First-principles data

Crystal & Space group & System & Theory & Remark & E$_{form}$ [eV] \\
\hline
Y2NiAl4Si2 & I4/mmm & neutral Y vacancy, 36-atom cell, from the pure elements & vdW-DF-C09 & doubtful: it includes the strain energy of another functional's geometry & 3.3 \\
Hf3W3C4Si2 & P3m1 & neutral W-on-Hf antisite (site 2 of 3), 48-atom cell, from the pure elements & r2SCAN & doubtful: the cells may differ in a second way, such as a distortion that only some of them made, so their differences needn't come from the stated change & 1.6 \\
TiTaPt$_2$Al$_4$ & Pmm2 & neutral tantalum-on-aluminum antisite (site 2 of 4), 32-site supercell, all Δμ = 0 relative to the elemental phases & r2SCAN+D3(BJ)-ATM & doubtful: it includes the strain energy of another functional's geometry & 0.1 \\
CdZn$_3$Sn$_2$O$_8$ & R$\bar{3}$m & neutral oxygen vacancy (next to 1 Sn and 3 Zn), 28-site supercell, all Δμ = 0 relative to the elemental phases & r2SCAN+D3(BJ) & - & 3.1 \\
MnNi$_3$ & I4/mmm & neutral manganese-on-nickel antisite (site 2 of 2), Mn-rich limit, 32-atom supercell & PBEsol & not the ground state; doubtful & -0.4 \\
Ti$_2$NbRu$_6$Al$_3$ & P$\bar{3}$m1 & neutral aluminum-on-titanium antisite, 36-site supercell, all Δμ = 0 relative to the elemental phases & r2SCAN & - & 0.6 \\
In$_5$Al$_3$As$_8$ & Pm & neutral indium vacancy (site 2 of 5), 32-site supercell, all Δμ = 0 relative to the elemental phases & PET-OMat-S (machine-learned potential) & - & 3.0 \\
SrAsH & R3m & neutral strontium vacancy, 36-site supercell, all Δμ = 0 relative to the elemental phases & rMS-RPBEl & doubtful: it includes the strain energy of another functional's geometry & 4.7 \\
Ti4GaC2 & Cmcm & neutral Ga-on-Ti antisite (14-fold site), 42-atom cell, from the pure elements & HSE06 & doubtful: it includes the strain energy of another functional's geometry & 1.9 \\
KCu$_2$BiCl$_6$ & R$\bar{3}$ & neutral potassium vacancy, 40-site supercell, all Δμ = 0 relative to the elemental phases & PBEsol & - & 3.5 \\
Mo4S7Te & Cm & neutral Mo vacancy (site 4 of 4), 24-atom cell, from the pure elements & HSE06+D3(BJ) & doubtful: it includes the strain energy of another functional's geometry & 5.8 \\
Pb$_4$SnS$_5$ & C2/m & neutral lead vacancy (site 1 of 2), 30-site supercell, all Δμ = 0 relative to the elemental phases & LDA & doubtful: it includes the strain energy of another functional's geometry & 1.8 \\
Pt$_9$Cu$_2$Ga & P4/mmm & neutral copper vacancy, 48-site supercell, all Δμ = 0 relative to the elemental phases & MACE-MPA-0 (machine-learned potential) & - & 1.2 \\
RuSn & Pm$\bar{3}$m & neutral ruthenium vacancy, Sn-rich limit, 32-atom supercell & r2SCAN & - & 0.2 \\
La$_4$SbP$_2$Se & P2/m & neutral phosphorus-on-antimony antisite, 32-site supercell, all Δμ = 0 relative to the elemental phases & PBEsol & - & -0.7 \\
Zr$_4$C$_2$SiSn & P$\bar{6}$m2 & neutral carbon vacancy, 32-site supercell, all Δμ = 0 relative to the elemental phases & r2SCAN & - & 3.3 \\